{"compound": "orthorhombic Ag2Cu2OS", "space_group": "Cmm2", "system": "-3% uniaxial deformation along [100], cell otherwise fixed", "method": "GGA-PBE", "m_h* (harmonic average over directions) [m_e]": 0.327, "strain energy [meV/atom]": 3.954, "longitudinal stress in uniaxial tension (+) or compression (−) [GPa]": -2.072}
{"compound": "orthorhombic ordered Mg0.75Zn0.25O", "space_group": "Cmmm", "system": "under uniaxial strain of -1.6% in the [010] direction", "method": "PBE+D3(BJ)", "remark": "doubtful", "m_h* (harmonic average over directions) [m_e]": 1.318}
{"compound": "In4AlP5", "space_group": "R3m", "system": "-2% uniaxial strain along [0001]", "method": "vdW-DF-cx", "m_h* (harmonic average over directions) [m_e]": 0.201}
{"compound": "orthorhombic N5Ta3", "space_group": "Cmcm", "system": "(001) plane strained biaxially by -1%", "method": "GGA-PBEsol", "m_h* (harmonic average over directions) [m_e]": 0.520, "strain energy [meV/atom]": 4.237, "average in-plane stress (tensile positive) [GPa]": -5.256}
{"compound": "trigonal Al2BiO6Sc", "space_group": "P-3m1", "method": "rSCAN", "m_h* (harmonic average over directions) [m_e]": 1.326}
{"compound": "tetragonal ordered PbZr0.5Ti0.5O3", "space_group": "P4mm", "system": "(110) plane strained biaxially by +2.4%", "method": "AM05", "m_h* (harmonic average over directions) [m_e]": 0.546}
{"compound": "monoclinic O9Pb3Ti2Zr", "space_group": "Pm", "method": "r²SCAN", "remark": "doubtful", "m_h* (harmonic average over directions) [m_e]": 0.610}
{"compound": "rhombohedral ordered Mg0.5Cd0.5Sn0.5Ge0.5O3", "space_group": "R3", "method": "vdW-DF-cx", "m_h* (harmonic average over directions) [m_e]": 1.937}
{"compound": "rock-salt FRb", "space_group": "Fm-3m", "system": "(110) plane strained biaxially by -3%", "method": "GGA-PBEsol", "remark": "doubtful", "m_h* (harmonic average over directions) [m_e]": 2.719}
{"compound": "rhombohedral KO12P3Sn4", "space_group": "R3c", "system": "under biaxial strain of +2.4% in the (0001) plane, other dimensions fixed", "method": "GGA-PBE", "remark": "doubtful: the cells may differ in a second way, such as a distortion that only some of them made, so their differences needn't come from the stated change", "m_h* (harmonic average over directions) [m_e]": 2.345, "strain energy [meV/atom]": 0.007, "average in-plane stress (tensile positive) [GPa]": 0.555}
{"compound": "trigonal CuKO6Se", "space_group": "P312", "system": "at a pressure of 12 GPa", "method": "GGA-PBE", "remark": "doubtful", "m_h* (harmonic average over directions) [m_e]": 3.297}
{"compound": "tetragonal AlN2Y", "space_group": "P4/mmm", "method": "GGA-PBEsol", "m_h* (harmonic average over directions) [m_e]": 0.224, "G_VRH [GPa]": 139.9, "modulus of elasticity (Hill average) [GPa]": 335.6, "C11 [GPa]": 376.3, "C12 [GPa]": 76.30}
{"compound": "cubic ordered Al2Mg0.5Zn0.5O4", "space_group": "F-43m", "system": "(111) plane strained biaxially by -1%", "method": "GGA-PBE", "remark": "doubtful", "m_h* (harmonic average over directions) [m_e]": 1.072}
{"compound": "Bi2InSbSe6", "system": "2D sheet", "method": "GGA-PBEsol", "m_h* (harmonic average over directions) [m_e]": 0.627}
{"compound": "monoclinic ordered ZnS0.75Te0.25", "space_group": "Cm", "system": "(001) plane strained biaxially by -2%", "method": "r²SCAN", "remark": "doubtful", "m_h* (harmonic average over directions) [m_e]": 0.372}
{"compound": "MgYGaSnN4", "space_group": "Pm", "method": "GGA-PBEsol", "m_h* (harmonic average over directions) [m_e]": 2.409, "G_VRH [GPa]": 44.34, "modulus of elasticity (Hill average) [GPa]": 119.4}